Computed values

* Li2LuIn (space group Fm-3m): PBE lattice constant a 6.771 Å, density 6.499 g/cm³, mean distance to the nearest neighbour 2.932 Å, shortest distance between two atoms 2.932 Å
* YLuSi₂O₇ (space group C2), N_{O} (site 3 of 4), with 4.76% nitrogen: PBE lattice constant a 6.851 Å, lattice constant b 8.943 Å, lattice constant c 4.770 Å, mean distance from the doped site to its 2 nearest neighbours 1.713 Å, change in volume per atom 0.565 %